First-principles data

[r²SCAN] WSrBa2O6 in P21/c, no. 14: volumetric mass density = 6.73 g/cm3, energy relative to the most stable decomposition products = -37 meV per atom, cohesion energy = 6.08 eV per atom
[r²SCAN] NbK2SbO6 in I4/mmm, no. 139: volumetric mass density = 5.13 g/cm3, energy relative to the most stable decomposition products = 17 meV per atom, cohesion energy = 5.04 eV per atom
[rev-vdW-DF2] Th5Pb2O12 in I4/mmm, no. 139: volumetric mass density = 9.72 g/cm3, energy relative to the most stable decomposition products = 14 meV per atom
[vdW-DF-cx] MoTeSe in P-6m2, no. 187: volumetric mass density = 7.53 g/cm3, energy relative to the most stable decomposition products = 27 meV per atom
[r²SCAN] RuMoTi2 in Fm-3m, no. 225: volumetric mass density = 8.12 g/cm3, energy relative to the most stable decomposition products = 92 meV per atom, cohesion energy = 5.73 eV per atom, DOS at EF = 0.84 per eV per atom
[PBE] Ru3ZrC in Pm-3m, no. 221: volumetric mass density = 9.87 g/cm3, energy relative to the most stable decomposition products = 8 meV per atom, cohesion energy = 7.20 eV per atom, DOS at EF = 0.30 per eV per atom
[r²SCAN] Ag2KSbS4 in I-42m, no. 121: volumetric mass density = 4.13 g/cm3, energy relative to the most stable decomposition products = -1 meV per atom, cohesion energy = 3.11 eV per atom
[r2SCAN+rVV10] CdCaPCl in P-3m1, no. 164: volumetric mass density = 3.73 g/cm3, energy relative to the most stable decomposition products = 26 meV per atom, cohesion energy = 3.58 eV per atom
[PBEsol] InSr2Ge2 in P4/mbm, no. 127: volumetric mass density = 5.47 g/cm3, DOS at EF = 0.46 per eV per atom
[r2SCAN+rVV10] Pb6Li5 in Immm, no. 71: volumetric mass density = 8.43 g/cm3, energy relative to the most stable decomposition products = 22 meV per atom, cohesion energy = 2.69 eV per atom, DOS at EF = 0.34 per eV per atom
[r²SCAN] CsRbCl2 in Fm-3m: volumetric mass density = 3.62 g/cm3, energy relative to the most stable decomposition products = 22 meV per atom, cohesion energy = 3.22 eV per atom
[r²SCAN] IrBe2Al in F-43m: volumetric mass density = 8.58 g/cm3, cohesion energy = 4.93 eV per atom, DOS at EF = 0.325 per eV per atom
[r²SCAN] MgSrSb2 in P4/nmm, no. 129: volumetric mass density = 4.89 g/cm3, energy relative to the most stable decomposition products = 31 meV per atom, cohesion energy = 3.01 eV per atom, DOS at EF = 0.19 per eV per atom
[r2SCAN+D4] ScSeCl in Pmmn: volumetric mass density = 3.54 g/cm3, energy relative to the most stable decomposition products = 13 meV per atom
[r2SCAN+rVV10] MnAsO4 in I41md, no. 109: volumetric mass density = 5.53 g/cm3, energy relative to the most stable decomposition products = 65 meV per atom, cohesion energy = 4.63 eV per atom
[r²SCAN] ZnCd2TeO6 in R3, no. 146: volumetric mass density = 6.92 g/cm3, energy relative to the most stable decomposition products = 26 meV per atom, cohesion energy = 3.64 eV per atom